DFT results

## SnCdSe₂, ultrathin sheet
DFT (PBE) results
remark: doubtful
ionisation energy: 4.78 eV

## HfZrS₄, ultrathin sheet
PW91 results
ionisation energy: 6.49 eV

## MoWSe4, sheet
r2SCAN meta-GGA results
ionisation energy: 5.29 eV

## WSeTe, sheet
HSE06@PBE results
remark: doubtful
ionisation energy: 4.71 eV

## MoSSe, ultrathin sheet
DFT-LDA results
ionisation energy: 5.66 eV

## SnPtSe₄, ultrathin sheet
r2SCAN meta-GGA results
ionisation energy: 5.83 eV

## Mo₂S₃Se, ultrathin sheet
r2SCAN meta-GGA results
remark: doubtful
ionisation energy: 6.14 eV

## Hf3SnSSe7, sheet
BLYP results
ionisation energy: 5.48 eV